amorphous SiO2 of ordinary density, built by bond switching by HSE06 on r2SCAN+rVV10 cells (remark: the glass is a bond-switching model) → calculated HOMO-LUMO gap, band tails counted 7.55 eV
amorphous ternary In-W-O oxide, In:W = 14:1 by atom count by HSE06 (remark: a learned potential made the glass; not checked against measurements; this method's gaps are too narrow, to judge by measurements on In-Ga-Zn oxides; larger cells give narrower gaps) → calculated electronic band gap, tail states included 2.20 eV
amorphous In-Ga-Zn oxide (In:Ga:Zn = 2:1:3) by DD-PBE0 (remark: a learned potential made the glass; larger cells give narrower gaps) → calculated electronic band gap, tail states included 2.98 eV
amorphous SiOₓ with x = 1.5 by HSE06 on r2SCAN+rVV10 cells (remark: the glass is a bond-switching model) → calculated HOMO-LUMO gap, band tails counted 4.02 eV